At the DFT (PBEsol) level, Tl on the Al site (site 2 of 3) in La2PtCu3Al4 in P-4m2, #115 (1 in 16) shows an average DOS within approximately ±0.4 eV of the Fermi level of 0.648 states/eV per atom.
According to LAK, Ge substituting for Si (next to 2 Pd, 2 Si and 4 Ti) in ZrTi2PdSi4 in Pm (25% Ge) has an average DOS within approximately ±0.4 eV of the Fermi level of 0.447 states/eV per atom.
At the r2SCAN+SOC level, N on the C site in Y2RuAgC in P4/mmm, #123 (1 in 6) shows an average DOS within approximately ±0.4 eV of the Fermi level of 0.410 states/eV per atom.
According to AM05, Mg2Pt6B in Fm-3m has an average DOS within approximately ±0.4 eV of the Fermi level of 0.491 states/eV per atom.
According to DFT-LDA, ScNi5 in P6/mmm, #191 has an average DOS within approximately ±0.4 eV of the Fermi level of 1.131 states/eV per atom and a largest single-site spin moment (m_max) of 0.001 Bohr magnetons.
According to r2SCAN+D3(BJ), a neutral Cu interstitial in TiPt4Se8Te2 in P3m1, #156 (45-atom cell) has an average DOS within approximately ±0.4 eV of the Fermi level of 0.326 states/eV per atom, a degree of spin polarisation around E_F of 20.85 %, a total spin magnetic moment of the cell of 1.095 Bohr magnetons and a largest single-site spin moment (m_max) of 0.380 Bohr magnetons.
According to r2SCAN+D3(BJ)-ATM, Ir on the Ru site in Sc4RuZnGa2 in R-3m, #166 (1 in 4) has an average DOS within approximately ±0.4 eV of the Fermi level of 0.429 states/eV per atom.
According to DFT-LDA, Lu on the Sn site in Ta3Sn in Pm-3n, #223 (1 in 8) has an average DOS within approximately ±0.4 eV of the Fermi level of 0.957 states/eV per atom.
At the AM05 level, Ni substituting for Au (next to 6 Sb) in Au4GeSb3 in Pm-3m (1 in 16) shows an average DOS within approximately ±0.4 eV of the Fermi level of 0.425 states/eV per atom.
According to HSE06 hybrid DFT, a neutral N interstitial in Y4ZnN3 in P63/mmc, #194 (48-atom cell) has an average DOS within approximately ±0.4 eV of the Fermi level of 0.276 states/eV per atom.
According to HSE06 hybrid DFT, Au on the Ir site (site 2 of 4) in Nb2Ir9Rh in P4/mmm, #123 (2.78% Au) has an average DOS within approximately ±0.4 eV of the Fermi level of 0.565 states/eV per atom.
At the HSE06 hybrid DFT level, LaGa2 in Fd-3m, #227 shows an average DOS within approximately ±0.4 eV of the Fermi level of 0.403 states/eV per atom.